DFT results

With r2SCAN, we obtain for the (11-20) surface of Ca2P (R-3m) (6.2 Å film) a work function φ of 2.73 eV.
Calculations on a (11-20)-oriented surface of CoAg (P-6m2) (9.2 Å thick) with SevenNet-l3i5 (machine-learned potential) yield a surface formation energy of 0.96 J/m^2.
Calculations on Au₄PbSiP₄ (Amm2) with PBE yield a volume of 21.0 Å3/atom.
Calculations on Sc2AlB5N8 (Cm) with r2SCAN yield a ΔE_f of -1.14 eV atom⁻¹.
Calculations on copper substituting for nickel (CuNi) in C1b NiMnSb (12.5% Cu-doped) with PBEsol yield a cell length a of 5.844 Å, an average distance from the dopant site to its 8 nearest neighbors of 2.571 Å and an atomic volume change ΔΩ/Ω_0 of 1.237 %.
With WC, we obtain for a neutral niobium vacancy defect (VNb) in HfNbCN (P3m1) (relative to the pure elements, supercell of 36 atoms) (remark: doubtful: it includes the strain energy of another functional's geometry) an energy of formation of 5.81 eV.
With PBEsol, we obtain for the (10-10) surface of TaN (P-62m) (15.0 Å film) a surface formation energy of 3.71 J/m^2.
Calculations on a (010)-oriented surface of Y₂Al₃SnSi (Cm) (8.2 Å thick) with PBEsol yield an average nearest-neighbor distance of 2.721 Å, a height difference between the highest and lowest nuclei in the film of 7.099 Å and a shortest interatomic distance of 2.519 Å.
With SevenNet-0 (machine-learned potential), we obtain for a (001)-oriented surface of heideite (FeTi₂S₄) (5.3 Å thick) a surface formation energy of 0.43 J/m^2.
Calculations on a (001)-oriented surface of scheelite-type NaO₄I (14.7 Å thick) with PBE0@PBE yield an ionisation energy of 9.96 eV.
Calculations on a neutral magnesium vacancy defect (VMg) in CaMgAsBr (Pmm2) (32-atom supercell) with HSE06 yield a calculated gap between the highest occupied and lowest unoccupied levels of 1.211 eV, a net spin magnetisation per cell of 2 μ_B and a highest spin moment of any atom of 0.357 μ_B.
Calculations on In₄GaAs₅ (Cm) with PBE yield a cell length a of 7.480 Å, a b of 4.318 Å and a unit-cell parameter c of 17.81 Å.
Calculations on a (111)-oriented surface of Ta₃Cu (Pm-3m) (4.6 Å thick) with PW91 yield a work function φ of 4.29 eV.
With PBEsol, we obtain for CsRbKCrF₆ (F-43m) a ΔE_f of -2.83 eV atom⁻¹.
With PBEsol, we obtain for tetragonal GeO₂ a cell length a of 4.428 Å, a unit-cell parameter c of 2.884 Å, a D_calc of 6.144 g/cm^3, an average nearest-neighbor distance of 1.884 Å and a shortest interatomic distance of 1.884 Å. Measurements on it find a = 4.404, c = 2.858 Å (tetragonal) and a density of 6.239 g/cm³ (α, tetragonal, 293 K).
Calculations on silicon substituting for nitrogen (SiN) (next to 3 Al and 3 Sc) in Sc₂AlN₃ (P-3m1) (8.33% Si-doped) with PBE0 (remark: doubtful: the step to a band edge, which was taken from another method's bands, may not hold here) yield a calculated gap between the highest occupied and lowest unoccupied levels of 0.000 eV.